Calculated properties

Pt4Cu2Ga (P1) by r2SCAN meta-GGA -> 5d-projected local density of states at the Fermi level per eV per platinum atom 0.47, 3d-projected local density of states at the Fermi level per eV per copper atom 0.13, 4s-projected local density of states at the Fermi level per eV per gallium atom 0.070, 4p-projected local density of states at the Fermi level per eV per gallium atom 0.19
Fe₃RhIr₁₂ intermetallic (No. 123) by r2SCAN meta-GGA -> 3d-projected local density of states at the Fermi level per eV per iron atom 0.53, 4d-projected local density of states at the Fermi level per eV per rhodium atom 1.00, 5d-projected local density of states at the Fermi level per eV per iridium atom 0.80
Ag₄Au₅Sn intermetallic (No. 123) by r2SCAN meta-GGA -> 4d-projected local density of states at the Fermi level per eV per silver atom 0.047, 5d-projected local density of states at the Fermi level per eV per gold atom 0.071, 5s-projected local density of states at the Fermi level per eV per tin atom 0.11, 5p-projected local density of states at the Fermi level per eV per tin atom 0.41
lanthanum copper germanide (La₂Cu₃Ge) (No. 69) by r2SCAN meta-GGA -> 5d-projected local density of states at the Fermi level per eV per lanthanum atom 0.98, 4f-projected local density of states at the Fermi level per eV per lanthanum atom 0.091, 3d-projected local density of states at the Fermi level per eV per copper atom 0.11, 4s-projected local density of states at the Fermi level per eV per germanium atom 0.023, 4p-projected local density of states at the Fermi level per eV per germanium atom 0.51
Y3PdZn3Si2 (P-62m) by r2SCAN meta-GGA -> 4d-projected local density of states at the Fermi level per eV per yttrium atom 0.74, 4d-projected local density of states at the Fermi level per eV per palladium atom 0.13, 3d-projected local density of states at the Fermi level per eV per zinc atom 0.011, 3p-projected local density of states at the Fermi level per eV per silicon atom 0.18
Ni₂ZnGa₄ intermetallic (No. 166) by r2SCAN meta-GGA -> 3d-projected local density of states at the Fermi level per eV per nickel atom 0.42, 3d-projected local density of states at the Fermi level per eV per zinc atom 0.009, 4s-projected local density of states at the Fermi level per eV per gallium atom 0.058, 4p-projected local density of states at the Fermi level per eV per gallium atom 0.38
La₁₂Co₆Ni intermetallic (No. 204) by r2SCAN meta-GGA -> 5d-projected local density of states at the Fermi level per eV per lanthanum atom 0.76, 4f-projected local density of states at the Fermi level per eV per lanthanum atom 0.083, 3d-projected local density of states at the Fermi level per eV per cobalt atom 0.66, 3d-projected local density of states at the Fermi level per eV per nickel atom 0.51
scandium zirconium nickel germanide (Sc₂ZrNi₄Ge₄) (No. 71) by r2SCAN meta-GGA -> 3d-projected local density of states at the Fermi level per eV per scandium atom 0.52, 4d-projected local density of states at the Fermi level per eV per zirconium atom 0.97, 3d-projected local density of states at the Fermi level per eV per nickel atom 0.69, 4s-projected local density of states at the Fermi level per eV per germanium atom 0.014, 4p-projected local density of states at the Fermi level per eV per germanium atom 0.28
Ca₂Cu₄InSn₃ intermetallic (No. 115) by r2SCAN meta-GGA -> 3d-projected local density of states at the Fermi level per eV per calcium atom 0.34, 3d-projected local density of states at the Fermi level per eV per copper atom 0.11, 5s-projected local density of states at the Fermi level per eV per indium atom 0.083, 5p-projected local density of states at the Fermi level per eV per indium atom 0.38, 5s-projected local density of states at the Fermi level per eV per tin atom 0.044, 5p-projected local density of states at the Fermi level per eV per tin atom 0.52
calcium platinum germanide (CaPtGe₃) (No. 107) by r2SCAN meta-GGA -> 3d-projected local density of states at the Fermi level per eV per calcium atom 0.15, 5d-projected local density of states at the Fermi level per eV per platinum atom 0.21, 4s-projected local density of states at the Fermi level per eV per germanium atom 0.040, 4p-projected local density of states at the Fermi level per eV per germanium atom 0.28
Y3MgC4 (Immm) by r2SCAN meta-GGA -> 4d-projected local density of states at the Fermi level per eV per yttrium atom 0.35, 2p-projected local density of states at the Fermi level per eV per carbon atom 0.28
ZrTaIr₆ intermetallic (No. 123) by r2SCAN meta-GGA -> 4d-projected local density of states at the Fermi level per eV per zirconium atom 0.14, 5d-projected local density of states at the Fermi level per eV per tantalum atom 0.20, 5d-projected local density of states at the Fermi level per eV per iridium atom 0.45